Ta-V-Fe compound Ta2VFe3 (R-3m) by DFT-PBEsol → minimum optical phonon frequency ω_min at the Γ point (imaginary modes negative) 128.1 1/cm
Ti-Mo-Ru compound TiMoRu2 (P4/mmm) by DFT-PBEsol → minimum optical phonon frequency ω_min at the Γ point (imaginary modes negative) 134.9 1/cm